Calculated properties

reaction Al(acac)(CH3)2* → Al(CH3)2* + acac* on Rh(211), acac: acetylacetonate
functional: optB88-vdW//rev-vdW-DF2
remark: the same calculation in rev-vdW-DF2 missed its lab check; only an estimate, as no saddle converged
activation barrier relative to the adsorbed reactant: 0.76 eV
apparent activation barrier, referenced to the gas-phase reactant: -1.40 eV

CHNH$_2$* → CHNH* + H* on Ni/Si-terminated NiSi(111)
functional: r2SCAN+rVV10//rev-vdW-DF2
remark: the same calculation in rev-vdW-DF2 missed its lab check
activation barrier relative to the adsorbed reactant: 1.07 eV

I transfer from adsorbed SiI$_3$OC(CH$_3$)(CHC(CH$_3$)(O)) to the Si-terminated IrSi(011) surface (lattice constants b < a < c) to give SiI$_2$OC(CH$_3$)(CHC(CH$_3$)(O))* and I*
functional: r2SCAN+rVV10//rev-vdW-DF2
remark: the same calculation in rev-vdW-DF2 missed its lab check; a lower, chelated state may have been missed; the barrier may be too low, as DFT didn't follow the whole path
activation barrier relative to the adsorbed reactant: 0.52 eV

Ta(CH$_3$)$_2$Cl$_2$_ads → Ta(CH$_3$)$_2$Cl_ads + Cl_ads on aluminum-terminated Al$_3$Ta(110)
functional: optB88-vdW//rev-vdW-DF2
remark: the same calculation in rev-vdW-DF2 missed its lab check
activation barrier relative to the adsorbed reactant: 0.50 eV

surface reaction Cu(cyclo[CH$_2$CH$_2$CHCHCH$_2$CHCHCH])_ads → Cu_ads + cyclo[CH$_2$CH$_2$CHCHCH$_2$CHCHCH]_ads on Cu(111)
functional: RPBE//rev-vdW-DF2
remark: DFT didn't follow the whole path
activation barrier relative to the adsorbed reactant: 1.41 eV

EtCpH* → EtCp* + H* on the Ir(211) surface, EtCpH: 1-ethylcyclopentadiene
functional: RPBE//rev-vdW-DF2
activation barrier relative to the adsorbed reactant: 0.80 eV
apparent activation barrier, referenced to the gas-phase reactant: -1.08 eV

Al–Cl bond cleavage in adsorbed AlCl on W(110), leaving Al* and Cl*
functional: rev-vdW-DF2
remark: this method missed its lab check; DFT didn't follow the whole path
activation barrier relative to the adsorbed reactant: 0.40 eV
apparent activation barrier, referenced to the gas-phase reactant: -2.42 eV

the reaction cyclo[CH2CH2CH2CHCH]* → cyclo[CH2CH2CHCHCH]* + H* on Si-terminated C54-TiSi2(111)
functional: RPBE//rev-vdW-DF2
remark: the reactant is unbound in this method, so this means little
activation barrier relative to the adsorbed reactant: 1.03 eV

surface reaction SiIOCH$_3$_ads → CH$_3$O_ads + SiI_ads on NbSi$_2$(10-12), Si termination
functional: optB88-vdW//rev-vdW-DF2
remark: the same calculation in rev-vdW-DF2 missed its lab check; the surface itself rearranges; the barrier may be too low, as DFT didn't follow the whole path
activation barrier relative to the adsorbed reactant: 0.12 eV

the reaction CCHCHCHCO* → CCHCCHCO* + H* on Co(0001)
functional: rev-vdW-DF2
remark: this method missed its lab check
activation barrier relative to the adsorbed reactant: 0.58 eV

the reaction SiN(C(CH3)(NCH3))(CH3)* → Me-amd* + Si* on Si-terminated NiSi2(111), Me-amd: N,N'-dimethylacetamidinate
functional: optB88-vdW//rev-vdW-DF2
remark: the same calculation in rev-vdW-DF2 missed its lab check
activation barrier relative to the adsorbed reactant: 0.52 eV

the reaction CHNH* → CH* + NH* on Si-terminated Mo3Si(110)
functional: RPBE//rev-vdW-DF2
activation barrier relative to the adsorbed reactant: 0.96 eV

CH$_3$N* → CH$_2$N* + H* on Al/Co-terminated CoAl(110)
functional: r2SCAN+rVV10//rev-vdW-DF2
remark: the same calculation in rev-vdW-DF2 missed its lab check; the slab's lower magnetic state isn't used
activation barrier relative to the adsorbed reactant: 0.25 eV

AlClI$_3$* → AlClI$_2$* + I* on Al/Sc-terminated Al$_3$Sc(111)
functional: rev-vdW-DF2
remark: this method missed its lab check; further bonds break past the saddle
activation barrier relative to the adsorbed reactant: 0.17 eV

AlHF$_2$_ads → AlF$_2$_ads + H_ads on aluminum-terminated RuAl(100)
functional: r2SCAN+rVV10//rev-vdW-DF2
remark: the same calculation in rev-vdW-DF2 missed its lab check
activation barrier relative to the adsorbed reactant: 1.39 eV
apparent activation barrier, referenced to the gas-phase reactant: -1.35 eV

the reaction N2H4* → 2 NH2* on N-terminated ε-TaN(10-11)
functional: RPBE//rev-vdW-DF2
activation barrier relative to the adsorbed reactant: 0.28 eV
apparent activation barrier, referenced to the gas-phase reactant: -0.89 eV

reaction Ru(CH3)Cp(CO)2* → Ru(CH2)Cp(CO)2* + H* on Ru(0001)
functional: optB88-vdW//rev-vdW-DF2
remark: the same calculation in rev-vdW-DF2 missed its lab check; it probably has a faster way to split
activation barrier relative to the adsorbed reactant: 0.40 eV
apparent activation barrier, referenced to the gas-phase reactant: -2.24 eV

reaction Ru(cyclo[CH2CHCHCHCHCH])* → Ru* + cyclo[CH2CHCHCHCHCH]* on Ru/Si-terminated CsCl-type RuSi(110)
functional: r2SCAN+rVV10//rev-vdW-DF2
remark: the same calculation in rev-vdW-DF2 missed its lab check; a much lower path may exist; DFT didn't follow the whole path
activation barrier relative to the adsorbed reactant: 1.97 eV

surface reaction SiF$_3$N(CH$_3$)$_2$(a) → N(CH$_3$)$_2$(a) + SiF$_3$(a) over Ni-terminated Ni$_2$Si(100) (δ phase, axes b < a < c)
functional: r2SCAN+rVV10//rev-vdW-DF2
remark: the same calculation in rev-vdW-DF2 missed its lab check; DFT didn't follow the whole path
activation barrier relative to the adsorbed reactant: 0.99 eV
apparent activation barrier, referenced to the gas-phase reactant: -0.37 eV

dissociation step *CHC → *CH + *C on the (321) facet of Mo
functional: r2SCAN+rVV10//rev-vdW-DF2
remark: the same calculation in rev-vdW-DF2 missed its lab check
activation barrier relative to the adsorbed reactant: 1.44 eV

decomposition of surface-bound CHCHC to surface-bound CHC and CH on silicon-terminated tetragonal MoSi$_2$(112)
functional: r2SCAN+rVV10//rev-vdW-DF2
remark: the same calculation in rev-vdW-DF2 missed its lab check; a much lower path may exist
activation barrier relative to the adsorbed reactant: 2.48 eV

reaction Ti(N(CH3)2)2(HCl)(NH2)Cl* → Ti(N(CH3)2)2(NH2)Cl* + HCl* on N/Ti-terminated TiN(100)
functional: optB88-vdW//rev-vdW-DF2
remark: the same calculation in rev-vdW-DF2 missed its lab check; freeing the products takes more than this barrier; only an estimate, as no saddle converged; a reactant or product has no intact minimum
activation barrier relative to the adsorbed reactant: 0.18 eV

AlH$_3$(N(CH$_3$)$_3$)(a) → AlH$_3$(a) + N(CH$_3$)$_3$(a) on mixed Al/Ir-terminated IrAl (110)
functional: RPBE//rev-vdW-DF2
remark: it probably has a faster way to split
activation barrier relative to the adsorbed reactant: 0.71 eV
apparent activation barrier, referenced to the gas-phase reactant: -2.04 eV

CH$_3$CH* → CH$_2$CH* + H* on Al/Rh-terminated RhAl(110)
functional: rev-vdW-DF2
remark: this method missed its lab check
activation barrier relative to the adsorbed reactant: 0.48 eV

loss of one H atom from adsorbed SiHCl$_2$ to the Ni(111) surface, leaving SiCl$_2$* and H*
functional: rev-vdW-DF2
remark: this method missed its lab check; the saddle is mainly another motion than the bond's breaking
activation barrier relative to the adsorbed reactant: 0.06 eV

reaction TaH2Cp2* → TaH2(Cp)* + (Cp)* on Si-terminated TaSi2(10-12)
functional: optB88-vdW//rev-vdW-DF2
remark: the same calculation in rev-vdW-DF2 missed its lab check; the barrier may be far too high, as the path may not begin at the reactant's lowest pose
activation barrier relative to the adsorbed reactant: 1.22 eV

decomposition of adsorbed CH$_2$CH to adsorbed CH$_2$ and adsorbed CH on Co/Si-terminated CoSi(100)
functional: optB88-vdW//rev-vdW-DF2
remark: the same calculation in rev-vdW-DF2 missed its lab check
activation barrier relative to the adsorbed reactant: 1.63 eV

breakdown of O$_2$ already adsorbed on mixed cobalt/silicon-terminated CoSi$_2$(110) into 2 adsorbed oxygen atoms
functional: r2SCAN+rVV10//rev-vdW-DF2
remark: the same calculation in rev-vdW-DF2 missed its lab check; it probably has a faster way to split
activation barrier relative to the adsorbed reactant: 0.08 eV
apparent activation barrier, referenced to the gas-phase reactant: -3.03 eV

reaction Cu(cyclo[CH2CH2CHCHCH2CHCHCH])(hfac)* → Cu(hfac)* + cyclo[CH2CH2CHCHCH2CHCHCH]* on Al-terminated θ-CuAl2(001), hfac: hexafluoroacetylacetonate
functional: r2SCAN+rVV10//rev-vdW-DF2
remark: the same calculation in rev-vdW-DF2 missed its lab check; a pose with a barely broken bond is lower; the saddle has no imaginary mode on a rigid slab; further bonds break past the saddle
activation barrier relative to the adsorbed reactant: 1.30 eV

the reaction AlClI3* → AlI3* + Cl* on Al-terminated γ-TiAl(110)
functional: r2SCAN+rVV10//rev-vdW-DF2
remark: the same calculation in rev-vdW-DF2 missed its lab check; a bond is so stretched that an adsorbate may be little more than its pieces; the saddle has no imaginary mode on a rigid slab; the slab's lower magnetic state isn't used; a reactant or product has no intact minimum; further bonds break past the saddle
activation barrier relative to the adsorbed reactant: 0.04 eV

reaction SiBr2I* → SiBr2* + I* on Si-terminated ZrSi2(021) (axes c < a < b)
functional: r2SCAN+rVV10//rev-vdW-DF2
remark: the same calculation in rev-vdW-DF2 missed its lab check
activation barrier relative to the adsorbed reactant: 0.05 eV

step Ni(CH$_3$NC(CH$_3$)NCH$_2$)* → Ni* + CH$_3$NC(CH$_3$)NCH$_2$* on the Al/Ni-terminated NiAl(110) surface
functional: optB88-vdW//rev-vdW-DF2
remark: the same calculation in rev-vdW-DF2 missed its lab check
activation barrier relative to the adsorbed reactant: 0.54 eV